First-principles data

Q: What does r2SCAN+D3(BJ) give for MgHf4In5 (P4/mmm)?
A: The density of states within about 0.2 eV of the Fermi level is 0.460 states/eV per atom.

Task: estimate the TM result for a (100) slab of hafnium iridium silicide (Hf2IrSi2) (Immm) (film 3.8 angstroms in thickness).
Answer: density of states within about 0.2 eV of the Fermi level 0.920 states/eV per atom

Q: What does r2SCAN give for a (001) slab of yttrium rhenium silicide (YRe4Si2) (P42/mnm) (film 10.3 angstroms in thickness)?
A: The density of states within about 0.2 eV of the Fermi level is 0.479 states/eV per atom.

Task: estimate the r2SCAN result for a (010) slab of barium yttrium sulfide (Ba2YS3) (C2/m) (film 6.3 angstroms in thickness).
Answer: density of states within about 0.2 eV of the Fermi level 0.358 states/eV per atom

Q: What does r2SCAN give for a (001) slab of yttrium hafnium nitride (Y2HfN3) (I4/mmm) (film 14.1 angstroms in thickness)?
A: The density of states within about 0.2 eV of the Fermi level is 0.269 states/eV per atom.

Q: What does HISS give for Rh2NiAl3 (P4/mmm)?
A: The density of states within about 0.2 eV of the Fermi level is 0.272 states/eV per atom.

Q: What does r2SCAN+rVV10 give for a (101) slab of Nb5CrMn4 intermetallic (P4/mmm) (film 11.9 angstroms in thickness)?
A: The density of states within about 0.2 eV of the Fermi level is 0.580 states/eV per atom, the spin polarisation near the Fermi level is -4.89 % and the largest spin moment on one atom is 4.090 μB.

Q: What does r2SCAN give for a (100) film of Au3Sn4 (about 8 Å thick (on the ordered crystal's own axes), with Bi for the outermost Sn)?
A: The density of states within about 0.2 eV of the Fermi level is 0.455 states/eV per atom.

Task: estimate the HSE06 result for a (010) slab of tantalum tungsten boride (TaW2B4) (Immm) (film 8.0 angstroms in thickness).
Answer: density of states within about 0.2 eV of the Fermi level 0.308 states/eV per atom

Task: estimate the PBEsol result for HfZr3CN3 (P4mm).
Answer: density of states within about 0.2 eV of the Fermi level 0.293 states/eV per atom, shear modulus (Hill average) 174.2 GPa, Young's modulus (Hill average) 428.4 GPa, elastic constant C11 484.8 GPa, elastic constant C12 197.9 GPa and elastic constant C13 108.8 GPa

Q: What does r2SCAN give for a (001) slab of hafnium titanium carbide (Hf2TiC2) (C2/m) (film 5.9 angstroms in thickness)?
A: The density of states within about 0.2 eV of the Fermi level is 0.455 states/eV per atom.

Task: estimate the PBEsol result for the (100) surface of Mo2Co3Si4 (Imm2) (7.7 Å film).
Answer: density of states within about 0.2 eV of the Fermi level 0.439 states/eV per atom